formula, symmetry, case, functional, result
trigonal Hf2Co intermetallic, P-3m1, keeping the Hf2Ru lattice, HSE, DOS within ~0.2 eV of E_F 1.029 states/eV per atom
tetragonal IrNiCu intermetallic, I4mm, -, HSE, K_0 216 GPa